First-principles data

crystal; symmetry; system; method; strain energy Es [meV atom⁻¹]; mean in-plane stress σ∥ (positive = tensile) [GPa]
ordered ZnS0.5Se0.5; No. 115; +2% biaxial strain in the (001) plane; PET-OMat-S (machine-learned potential); 4.414; 1.573
3C-carborundum; -; +0.75% biaxial strain in the (110) plane; EDIP (force field); 1.787; 3.657